| Formula | Symmetry | Case | Functional | Remark | top zone-centre optical mode [cm^-1] |
|---|---|---|---|---|---|
| ScGe | Cmcm | +4.5% shear strain between [001] and [100] | r²SCAN | without LO-TO splitting | 288 |
| V₂CuO₄ | Fd3̄m, no. 227 | - | PET-OMat-S (machine-learned potential) | not the ground state; without LO-TO splitting | 573 |
| BiScKCsS₄ | P2/m, no. 10 | - | r2SCAN+D3(BJ) | without LO-TO splitting | 286 |
| Pb₃Cd₂S₂Te₃ | R3m, no. 160 | using the Cd₂Hg₃S₂Te₃ cell parameters | r²SCAN | without LO-TO splitting | 267 |
| CH₄ | I4̄3m, no. 217 | at 2 GPa | vdW-DF3-opt2 | without LO-TO splitting | 3106 |
| AlY₂Si₂ | Immm, no. 71 | - | r²SCAN | without LO-TO splitting | 364 |
| Co₄MoTi₅ | P4/mmm, no. 123 | (110) plane strained biaxially by +0.75% | r²SCAN | without LO-TO splitting | 332 |
| Ru₂MoW | Pmmm, no. 47 | - | r²SCAN | without LO-TO splitting | 224 |
| CrSe | P6₃/mmc, no. 194 | - | HSE | not the ground state; without LO-TO splitting | 247 |
| In₄SbPBi₂ | I4̄, no. 82 | - | r²SCAN | without LO-TO splitting | 289 |
| Al₅P₃As₂ | Imm2, no. 44 | - | PET-OMAD-S (machine-learned potential) | without LO-TO splitting | 434 |
| CdRhMg₄ | P4/mmm, no. 123 | - | GGA-PBEsol | without LO-TO splitting | 349 |
| YAP (AlYO₃) | - | ε_[100] = +2.4%, uniaxial | r2SCAN+D3(BJ) | without LO-TO splitting | 734 |
| Cu4Sn | I4/m | -1.6% biaxial strain in the (001) plane | HSE | without LO-TO splitting | 196 |
| HgPtNbLi | F4̄3m, no. 216 | - | LC-ωPBE | without LO-TO splitting | 425 |
| MgIrZn2 | P4/mmm | - | GGA-PBEsol | without LO-TO splitting | 319 |